Calculated properties

PbH3SBr3 [Cm] | r²SCAN+rVV10 | electron mass (along b): 0.34 m_e | electron mass (at 19° from [10−1]): 1.9 m_e | electron mass (at 6° from [101]): 2.7 m_e
C₂₄H₃₀B₂N₂O₂ [P1̄, No. 2] | r²SCAN+rVV10 | electron mass (at 2° from a): 1.2 m_e | electron mass (at 6° from the normal to the ac plane): 41 m_e
C₁₂H₁₄N₂O₄Zn [P1̄, No. 2] | r²SCAN+rVV10 | electron mass (at 2° from a): 2.5 m_e | electron mass (at 19° from the normal to the ac plane): 12 m_e | electron mass (at 16° from [01−1]): 39 m_e
PaNa₃Ge₂Te₆ [C2/m, No. 12] | r²SCAN+rVV10 | electron mass (along a): 31 m_e | electron mass (along b): 32 m_e
Ag₂TlICl₂ [P2₁/m, No. 11] | r²SCAN+rVV10 | electron mass (at 19° from [10−1]): 0.41 m_e | electron mass (along b): 0.59 m_e | electron mass (at 10° from [101]): 1.0 m_e
SrMg₂F₆ (strontium magnesium fluoride) [P3̄1m, No. 162] | DFT (r2SCAN) | electron mass (in the ab plane): 0.55 m_e | electron mass (along c): 0.56 m_e
SiO2 [P2/c] | DFT (r2SCAN) | electron mass (at 10° from a): 0.60 m_e | electron mass (at 10° from the normal to the ab plane): 0.62 m_e | electron mass (along b): 0.72 m_e [experimental value: SiO2 (amorphous): electron mass 0.5 m_e (film, tunnelling effective mass, thermally grown thin oxide, Fowler-Nordheim tunnelling)]
K₂SnCl₄·H₂O [Pnma, No. 62] | DFT (r2SCAN) | electron mass (along b): 0.60 m_e | electron mass (along a): 2.5 m_e | electron mass (along c): 3.3 m_e